Cd2Hg2ZnSTe4 (Cm) by Stillinger-Weber (force field) -> cell volume per atom 30.7 Å3/atom
ordered Sr₀.₅Ca₀.₅AgAuSi₂ (C222, no. 21) by DFT (PBEsol) -> theoretical band-gap energy 0.00 eV
ordered Mg₀.₅Cd₀.₅Se₀.₅S₀.₅ (I4₁md, no. 109) by TASK -> theoretical lowest direct band-gap energy E_dir 2.370 eV
LuHAt₂ (P6₃/mmc, no. 194) by HSE06+D3 (remark: without LO-TO splitting) -> highest phonon wavenumber at q = 0 (without LO–TO splitting) 857 cm-1
ordered Ba₀.₅Sr₀.₅In₂O₄ (Pm, no. 6) by hybrid DFT (HSE06) -> cell volume per atom 15.2 Å3/atom
LaGeAl (P63/mmc) by rVV10 -> formation energy per atom -0.65 eV atom⁻¹
Ba₂SrMgS₄ (P2/m, no. 10) by r2SCAN+SOC -> hole conductivity effective mass (directional harmonic mean) 0.577 m₀
SrAuCuGe2 (I-4m2) by DFT (PBEsol) -> D(E) averaged from about 0.2 eV below to about 0.2 eV above EF 0.314 states/eV per atom
ScRh₂Si₂ (I4/mmm, no. 139), on the lattice of ScCu2Si2 by DFT (PBEsol) -> (ρλ)_c 8.903 10⁻¹⁶ Ω m²
MoPt₅ (Cmmm, no. 65) by AM05 (remark: doubtful: it includes the strain energy of another functional's geometry) -> formation energy per atom -0.21 eV atom⁻¹
tetragonal BaO₂, -1.5% biaxial strain in the (110) plane by DFT (PBEsol) -> lowest zone-center optical phonon frequency (negative if imaginary) 145.7 cm-1
Pb₂Sn₂HgTe₅ (Cm, no. 8) by DFT (PBEsol) -> cell volume per atom 31.7 Å3/atom
MoIr₂Al (P4/mmm, no. 123) by DFT (r2SCAN) -> ρ_calc 14.95 g/cm^3, mean nearest-neighbour distance 2.623 angstrom, cell length a 2.838 angstrom, c 6.996 angstrom, average nearest-neighbor distance at the 12-coordinate Ir site 2.722 angstrom
RbBeBr₃ (Cmc2₁, no. 36) by r2SCAN-L -> cell volume per atom 30.5 Å3/atom
MnPt₈ (I4/mmm, no. 139), +2.25% shear strain between [100] and [001] by r2SCAN+rVV10 -> magnetic moment 0.59 Bohr magnetons per atom
dhcp Pd (P63/mmc) by DFT (PBEsol) -> electrical resistivity at 300 K 15.9 micro-ohm cm [measured: Pd (fcc, Fm-3m): resistivity 10.2 μΩ cm (298 K)]
ordered CdS₀.₅Se₀.₅ (R3m, no. 160), +1.5% biaxial strain in the (0001) plane by GLLB-SC -> theoretical lowest direct band-gap energy E_dir 1.642 eV
Sr₂SnPbO₆ (Cm, no. 8) by SevenNet-l3i5+D3(BJ) (machine-learned potential) -> cell volume per atom 15.9 Å3/atom
rock-salt BaO (Fm-3m), +0.5% biaxial strain in the (001) plane by DFT-LDA -> cell volume per atom 20.5 Å3/atom
Na₆O₂S (P3̄1m, no. 162) by DFT (PBEsol) -> formation energy per atom -1.12 eV atom⁻¹
MgZnGe (F4̄3m, no. 216) by DFT (r2SCAN) (remark: doubtful: two programs disagree under PBEsol) -> electron-phonon coupling constant λ 0.245
HgMn₃STe₃ (Amm2, no. 38) by DFT (r2SCAN) (remark: not the ground state) -> cell volume per atom 30.4 Å3/atom
WCu₄Al₃ (I4/mmm, no. 139) by SevenNet-l3i5 (machine-learned potential) -> cell volume per atom 13.4 Å3/atom
Hf3TiPd2 (P4mm), -0.8% biaxial strain in the (001) plane by DFT (r2SCAN) (remark: without LO-TO splitting) -> highest phonon wavenumber at q = 0 (without LO–TO splitting) 258 cm-1